C12H18N2O2 in P2_1/c was studied in r2SCAN+rVV10 shifted to the HSE06 gap, where its real part of the refractive index at 589 nm with the electric field 39° off the a axis equals 1.61, its refractive index n for 589 nm light polarised at 31° to the c axis equals 1.69 and its real part of the refractive index for E ∥ b at 589 nm equals 1.79.
Sc6PoO12 in R-3 was studied in r2SCAN shifted to the HSE06 gap, where its real part of the refractive index at 589 nm with the electric field perpendicular to c equals 2.17 and its refractive index n_c at 589 nm equals 2.12.
Within r2SCAN+rVV10 shifted to the HSE06 gap, RbAsS3 in P2_1 is found to have a real part of the refractive index for E ∥ b at 589 nm of 2.28, a refractive index n for 589 nm light polarised at 9° to the c axis of 2.44 and a principal refractive index at 589 nm (axis close to the bc-plane normal) of 2.71.
Within r2SCAN shifted to the HSE06 gap, Hf6Ag7F31 in R-3 is found to have a real part of the refractive index at 589 nm with the electric field perpendicular to c of 1.66 and a refractive index n_c at 589 nm of 1.67.
Cs2NaPu3O12 in R-3m was studied in r2SCAN shifted to the HSE06 gap, where its real part of the refractive index at 589 nm with the electric field perpendicular to c equals 2.44 and its refractive index n_c at 589 nm equals 2.07.
C15H7NO3 in P2_1 was studied in r2SCAN+rVV10 shifted to the HSE06 gap, where its refractive index n for 589 nm light polarised at 21° to the c axis equals 1.94, its real part of the refractive index for E ∥ b at 589 nm equals 2.75 and its real part of the refractive index at 589 nm with the electric field 19° off the a axis equals 4.14.
Within r2SCAN+U shifted to the HSE06 gap, Co2MgCaF8 in Cmmm is found to have an a-axis refractive index at 589 nm of 1.47, a real part of the refractive index for E ∥ b at 589 nm of 1.47 and a refractive index n_c at 589 nm of 1.49.
Ca4CeN4 in C2/m was studied in r2SCAN shifted to the HSE06 gap, where its index of refraction at 589 nm for light polarized perpendicular to the ab-plane equals 2.70, its a-axis refractive index at 589 nm equals 2.94 and its real part of the refractive index for E ∥ b at 589 nm equals 2.95.
Within r2SCAN shifted to the HSE06 gap, NpBa2NaO6 in C2/m is found to have a real part of the refractive index for E ∥ b at 589 nm of 2.03, a real part of the refractive index at 589 nm with the electric field 51° off the a axis of 2.04 and a refractive index n for 589 nm light polarised at 16° to the c axis of 2.05.
K2Mg(H2P2O7)2·2H2O in P-1 was studied in r2SCAN shifted to the HSE06 gap, where its real part of the refractive index at 589 nm with the electric field 46° off the a axis equals 1.49, its real part of the refractive index at 589 nm with the electric field 50° off the b axis equals 1.51 and its refractive index n for 589 nm light polarised at 25° to the c axis equals 1.54.
OsRb4O4 in I4/m was studied in r2SCAN shifted to the HSE06 gap, where its real part of the refractive index at 589 nm with the electric field perpendicular to c equals 2.01 and its refractive index n_c at 589 nm equals 1.84.
Within r2SCAN shifted to the HSE06 gap, NaSbO2F2 in P2_1/c is found to have a refractive index at 589 nm normal to the bc plane of 1.62, a real part of the refractive index for E ∥ b at 589 nm of 1.66 and a refractive index n_c at 589 nm of 1.68.